DFT results

With HSE06+D3(BJ), we obtain for Sb4Se4Br3Cl (space group Cm) (remark: doubtful: it includes the strain energy of another functional's geometry) an energy of mixing from SbSeCl and SbSeBr in the P63mc structure of 0.998 meV/atom.
With HSE06+D3(BJ), we obtain for Sb2Se2BrCl (space group Cm) (remark: doubtful: it includes the strain energy of another functional's geometry) an energy of mixing from SbSeCl and SbSeBr in the P63mc structure of 1.832 meV/atom.